First-principles data

When monoclinic AgIn6Ga2 (#12) is calculated with r2SCAN meta-GGA, the imaginary part of the interband dielectric function at 0.5 eV is 185, the imaginary part of the interband dielectric function at 0.75 eV is 131, the imaginary part of the interband dielectric function at 1 eV is 82, the imaginary part of the interband dielectric function at 1.25 eV is 56, the imaginary part of the interband dielectric function at 1.5 eV is 38 and the imaginary part of the interband dielectric function at 2 eV is 19.

When hexagonal ThNi2Al3 (#191) is calculated with r2SCAN meta-GGA, the imaginary part of the interband dielectric function at 3 eV is 13 and the imaginary part of the interband dielectric function at 5 eV is 12.

When Y5Ir4Au (P4/mmm) is calculated with r2SCAN meta-GGA, the imaginary part of the interband dielectric function at 0.5 eV is 96, the imaginary part of the interband dielectric function at 0.75 eV is 67, the imaginary part of the interband dielectric function at 1 eV is 49, the imaginary part of the interband dielectric function at 1.25 eV is 29, the imaginary part of the interband dielectric function at 1.5 eV is 19 and the imaginary part of the interband dielectric function at 2 eV is 7.9.

When tetragonal Ni9Cu2Zn (#123) is calculated with r2SCAN meta-GGA, the imaginary part of the interband dielectric function at 3 eV is 9.8 and the imaginary part of the interband dielectric function at 5 eV is 7.4.

We ran r2SCAN meta-GGA on tetragonal CrCo2Zn (#123) and found that its imaginary part of the interband dielectric function at 0.5 eV is 43, its imaginary part of the interband dielectric function at 0.75 eV is 29, its imaginary part of the interband dielectric function at 1 eV is 26, its imaginary part of the interband dielectric function at 1.25 eV is 27, its imaginary part of the interband dielectric function at 1.5 eV is 29 and its imaginary part of the interband dielectric function at 2 eV is 34.

When Mg2Ag2Ga (C2/m) is calculated with r2SCAN meta-GGA, the imaginary part of the interband dielectric function at 0.5 eV is 94, the imaginary part of the interband dielectric function at 0.75 eV is 61, the imaginary part of the interband dielectric function at 1 eV is 43, the imaginary part of the interband dielectric function at 1.25 eV is 35, the imaginary part of the interband dielectric function at 1.5 eV is 26 and the imaginary part of the interband dielectric function at 2 eV is 23.

When orthorhombic Li2PdBr5 (#63) is calculated with r2SCAN+rVV10, the imaginary part of the interband dielectric function at 3 eV is 2.5 and the imaginary part of the interband dielectric function at 5 eV is 0.92.

When tetragonal Ag9Al2Sn (#123) is calculated with r2SCAN meta-GGA, the imaginary part of the interband dielectric function at 0.5 eV is 76, the imaginary part of the interband dielectric function at 0.75 eV is 32, the imaginary part of the interband dielectric function at 1 eV is 31, the imaginary part of the interband dielectric function at 1.25 eV is 22, the imaginary part of the interband dielectric function at 1.5 eV is 14 and the imaginary part of the interband dielectric function at 2 eV is 7.0.

We ran r2SCAN meta-GGA on Cu5SnP (P4/mmm) and found that its imaginary part of the interband dielectric function at 0.5 eV is 52, its imaginary part of the interband dielectric function at 0.75 eV is 35, its imaginary part of the interband dielectric function at 1 eV is 21, its imaginary part of the interband dielectric function at 1.25 eV is 13, its imaginary part of the interband dielectric function at 1.5 eV is 13 and its imaginary part of the interband dielectric function at 2 eV is 12.

When hexagonal YCo6Si6 (#191) is calculated with r2SCAN meta-GGA, the imaginary part of the interband dielectric function at 0.5 eV is 57, the imaginary part of the interband dielectric function at 0.75 eV is 28, the imaginary part of the interband dielectric function at 1 eV is 21, the imaginary part of the interband dielectric function at 1.25 eV is 21, the imaginary part of the interband dielectric function at 1.5 eV is 27 and the imaginary part of the interband dielectric function at 2 eV is 9.2.

When tetragonal Ag5Au4Zn4 (#87) is calculated with r2SCAN meta-GGA, the imaginary part of the interband dielectric function at 3 eV is 5.8 and the imaginary part of the interband dielectric function at 5 eV is 3.9.

When Mg2HfTiRh4 (P4/mmm) is calculated with r2SCAN meta-GGA, the imaginary part of the interband dielectric function at 3 eV is 15 and the imaginary part of the interband dielectric function at 5 eV is 12.